| formula | case | method | Bader charge of Nb (average) [e] | Bader charge of Zr (average) [e] | Bader charge of Ba (average) [e] | Bader charge of O (average) [e] |
|---|---|---|---|---|---|---|
| non-polar orthorhombic (Pbcn) ZrO2 with Ba on 6.25% of the cation sites and Nb on 12.5% of the cation sites | stress-free, one quasi-random Zr26Nb4Ba2O64 cell | r2SCAN+rVV10 | 2.88 | 2.69 | 1.57 | -1.32 |